First-principles data

Calculations on Sr2AgAu6Si [C2/m] with r²SCAN yield a ⟨q_Bader⟩(Sr) of 1.50 e, a ⟨q_Bader⟩(Ag) of -0.06 e, a ⟨q_Bader⟩(Au) of -0.65 e and a ⟨q_Bader⟩(Si) of 0.98 e.
Calculations on lithium lead iron oxide (Li4PbFeO6) [C2, monoclinic] with r²SCAN+U yield a ⟨q_Bader⟩(Li) of 0.90 e, a ⟨q_Bader⟩(Pb) of 2.08 e, a ⟨q_Bader⟩(Fe) of 1.94 e and a ⟨q_Bader⟩(O) of -1.27 e.
Calculations on C18H10F2N2O [P-1] with r²SCAN+rVV10 yield a ⟨q_Bader⟩(C) of 0.23 e, a ⟨q_Bader⟩(H) of 0.08 e, a ⟨q_Bader⟩(O) of -1.14 e, a ⟨q_Bader⟩(N) of -1.26 e and a ⟨q_Bader⟩(F) of -0.69 e.
With r²SCAN+rVV10, we obtain for alpha-Pb3O2(SO4) a ⟨q_Bader⟩(Pb) of 1.38 e, a ⟨q_Bader⟩(S) of 4.03 e and a ⟨q_Bader⟩(O) of -1.36 e.
Calculations on Na3Sc2InO6 [C2/m] with r²SCAN yield a ⟨q_Bader⟩(Na) of 0.86 e, a ⟨q_Bader⟩(Sc) of 2.07 e, a ⟨q_Bader⟩(In) of 1.87 e and a ⟨q_Bader⟩(O) of -1.43 e.
With r²SCAN, we obtain for the La-Ti-Sn compound La4TiSn8 [Pmm2, orthorhombic] a ⟨q_Bader⟩(La) of 1.39 e, a ⟨q_Bader⟩(Ti) of 0.90 e and a ⟨q_Bader⟩(Sn) of -0.81 e.
With r²SCAN, we obtain for the K-Hg compound KHg [P-1, triclinic] a ⟨q_Bader⟩(K) of 0.71 e and a ⟨q_Bader⟩(Hg) of -0.71 e.
Calculations on Na5Os3O12 [P31m] with r²SCAN yield a ⟨q_Bader⟩(Na) of 0.90 e, a ⟨q_Bader⟩(Os) of 2.54 e and a ⟨q_Bader⟩(O) of -1.01 e.